DFT results

a single Nb adatom at a close-packed step of V(110) was studied in r2SCAN+rVV10 (remark: this method missed its lab check on barriers), where its hopping barrier along the step's foot equals 0.327 eV, its barrier for descending the step by a hop, from its upper edge equals 1.675 eV and its barrier for descending the step by exchange, from its upper edge equals 0.288 eV.
Within r2SCAN+rVV10, a single Ni adatom at a close-packed step of Nb(110) (remark: this method missed its lab check on barriers; the program warned about an electronic state; the slab's magnetism may be an artefact) is found to have a hopping barrier along the step's foot of 0.427 eV.
a single Hf adatom at an A step (with a square microfacet) of Ti(0001) was studied in PBEsol (remark: the same calculation in r2SCAN+rVV10 missed its lab check on barriers; the program warned about an electronic state), where its hopping barrier along the step's foot equals 0.415 eV, its barrier for descending the step by a hop, from its upper edge equals 1.636 eV and its barrier for descending the step by exchange, from its upper edge equals 0.514 eV.